## Al2B3N5 in R3m, -2.25% biaxial strain in the (0001) plane
LDA results
mean atomic volume: 7 Å³ per atom

## Mg3HgS4 in P-43m
evGW@r2SCAN results
calculated energy gap: 3.9 eV

## Sb₂AlP₂As in P-3m1
WC results
calculated energy gap: 0.0 eV

## Nb₂VRh in P4/mmm, under biaxial strain of +3% in the (001) plane
SG4 results
remark: without LO-TO splitting
maximum zone-center phonon frequency (no LO-TO splitting): 268 cm⁻¹

## B₅N₂P₂As in I-4m2
MACE-MPA-0 (machine-learned potential) results
remark: without LO-TO splitting
maximum zone-center phonon frequency (no LO-TO splitting): 760 cm⁻¹

## BaAu₂GaGe in I-4m2, under biaxial strain of -2.25% in the (110) plane
SevenNet-0 (machine-learned potential) results
remark: without LO-TO splitting
maximum zone-center phonon frequency (no LO-TO splitting): 150 cm⁻¹

## Sr₄Zn in Pm-3m
WC results
remark: doubtful
D(E) averaged from about 0.2 eV below to about 0.2 eV above EF: 1.022 states/eV per atom

## MgCdO₂ in R3m
PBEsol results
elastic stiffness coefficient c33: 208.2 GPa
elastic stiffness coefficient c44: 22.68 GPa
Poisson's ratio from the Hill-averaged bulk and shear moduli: 0.380
polycrystalline longitudinal sound velocity: 5.401 km s⁻¹
transverse sound velocity vt of the polycrystalline aggregate: 2.379 km s⁻¹
Debye temperature from elastic constants: 331.9 K